perovskite SrTiO3 with 6 Zr for Ti in 8 formula units, one quasi-random cell, stress-free, space group P21, pseudocubic axes a ≤ b ≤ c | DFT-PBEsol (remark: not checked against measurements; omits the quantum motion that keeps real SrTiO3 non-polar; includes local shifts around the defects) | mean polar displacement of Ti along a: 0.000 Å | mean polar displacement of Ti along b: 0.000 Å | mean polar displacement of Ti along c: 0.142 Å
anatase TiO2 with 1 Y for Ti and 1 Ta for Ti in 8 formula units, lowest arrangement found, stress-free, space group P1, the ideal anatase cell's axes a ≤ b | r2SCAN+rVV10 (remark: not checked against measurements; includes local shifts around the defects) | mean polar displacement of Ti along a: 0.004 Å | mean polar displacement of Ti along b: 0.016 Å | mean polar displacement of Ti along c: 0.060 Å